{"formula": "P at the Σ5 [001] symmetric tilt grain boundary with (210) boundary plane in fcc Cu", "case": "occupying Cu lattice sites, 3.5 solutes per nm²", "xc": "r²SCAN", "remark": "the solute changed the boundary's structure", "shortest P–Cu interatomic distance [Å]": 2.30, "Bader charge qB of the P impurity [e]": -0.65, "segregation-induced normal expansion of the grain boundary, relative to the undecorated boundary [Å]": -0.06}